| Compound | Symmetry | Case | expt. | Theory | Remark | Result |
|---|---|---|---|---|---|---|
| MoO2Cl2 | - | 2D sheet | - | DFT-HSE06 | - | electron affinity 5.4 eV |
| tetragonal Cd2HgSSe2 | I-4m2 | (100) surface plane, slab thickness = 4.3 Å | - | DFT-r2SCAN | - | computed smallest direct gap 1.868 eV |
| Fe3Pt | - | (100) surface slab, ~7 Å thick, outermost Fe replaced by Mn | - | DFT-HSE06 | - | net moment 2.9 μB per atom |
| monoclinic CsAsH2 | Cm | (010) surface plane, slab thickness = 11.9 Å | - | DFT-PBEsol | - | electron affinity 1.7 eV |
| orthorhombic BaPb4Te5 | Immm | - | - | TPSSh | - | computed band gap 1.7 eV |
| hexagonal GeSb4Te7 | - | substitutional Re on the Sb site (ReSb) (site 1 of 2), site fraction 1/12 | GeSb4Te7 (amorphous): optical gap 0.5 eV (film, optical transmission) | sX-LDA | doubtful | computed widest gap near the Fermi level 0.211 eV; net spin moment of the cell 0.000 μB; largest spin moment on one atom 0.001 μB |
| Ca4Mg3 | I4/mmm | - | - | DFT-PBEsol | - | density of states within about 0.4 eV of the Fermi level 0.825 states/eV per atom |
| ordered WSe1.5Te0.5 | - | substitutional S on the Se site (SSe) (site 1 of 3) in a sheet, 16.7% S doping | - | DFT-PBEsol | - | computed gap between filled and empty levels 0.035 eV |